Calculated properties

compound, system, theory, remark, oxygen-17 quadrupolar coupling C_Q [MHz], asymmetry parameter of the nuclear quadrupole interaction
amorphous In-Ga-Zn oxide (In:Ga:Zn = 10:1:1), "O atom (bonded to 4 In; 3.79 Å from the defect) at an O vacancy holding two H (charge 0; as two H on metals; the missing O was bonded to 3 In; nearest metals In at 1.7 Å, In at 2.3 Å, In at 2.3 Å, In at 3.1 Å and In at 3.6 Å)", r2SCAN, such values missed their lab check; a learned potential made the glass, 1.98, 0.46
amorphous In-Ga-Zn-O (In:Ga:Zn = 1:1:4), "O atom (bonded to 1 In, 1 Ga and 2 Zn at 1.89 to 2.38 Å), melt-quench model no. 3, without defects", r2SCAN, such values missed their lab check; a learned potential made the glass, 2.93, 0.39
amorphous In-Ga-Zn-O (In:Ga:Zn = 2:2:1), "O atom (bonded to 1 In and 2 Ga; 2.16 Å from the defect) at interstitial H (charge -1; as a hydroxyl; nearest metals Ga at 2.4 Å, In at 2.6 Å, In at 2.7 Å, In at 3.2 Å and In at 3.2 Å)", r2SCAN, "such values missed their lab check; a learned potential made the glass; metals trap two of the electrons, and in HSE06 such forms are almost never as stable as charge +1; includes a lasting rearrangement of the glass", 4.42, 0.65
InGaZnO4 in the amorphous phase, "O atom (bonded to 2 In and 1 Zn; 3.01 Å from the defect) at an O vacancy (charge +2; the missing O was bonded to 1 In, 1 Ga and 1 Zn; nearest metals In at 2.1 Å, Ga at 2.3 Å, Zn at 2.4 Å, In at 3.0 Å and In at 3.4 Å)", r2SCAN, such values missed their lab check; a learned potential made the glass, 4.70, 0.58